Calculated properties

KN₃ (C2/m) by r2SCAN, of the electrons alone, at long wavelengths -> RI 1.466, birefringence Δn 0.360 [experiment: KN3 (I4/mcm): size of the birefringence 0.14 (at 589 nm, approximate value)]
beta-AlNaO₂ by r2SCAN, of the electrons alone, at long wavelengths -> RI 1.579, birefringence Δn 0.015 [experiment: refractive index 1.566 (at 589 nm)]
La₃O₂NSe (R3m) by r2SCAN, of the electrons alone, at long wavelengths -> RI 2.451, birefringence Δn 0.099
KScH2O (P4/mmm) by r2SCAN, of the electrons alone, at long wavelengths -> RI 1.967, birefringence Δn 0.202